| crystal | symmetry | system | method | formation energy [eV] |
|---|---|---|---|---|
| tetragonal Au14ZnIn | P4/mmm | neutral H at an interstitial site, 32-atom cell, μ_i = μ_i(pure element) | DFT-PBEsol | 0.70 |